Computed values

Within HSE06+D3, Al2 Mg1 Se4 in R-3m, #166 is found to have a calculated band gap of 2.15 eV. Sb substituting for Sn in TiSn2S6 in P-31m (16.7% Sb) was studied in r2SCAN+rVV10, where its density of states within about 0.4 eV of the Fermi level equals 0.168 states/eV per atom. Cs1 Mg1 Te2 Tl1(010) in C2/m, #12 (9.4 Å thick) was studied in PBEsol, where its calculated band gap equals 1.88 eV. A substitutional titanium impurity at the vanadium site (Ti_V) (site 1 of 2) in N5 Nb1 Ta2 V2 in P3m1, #156 (1/8 substitution) was studied in HSE06, where its density of states within about 0.4 eV of the Fermi level equals 0.177 states/eV per atom.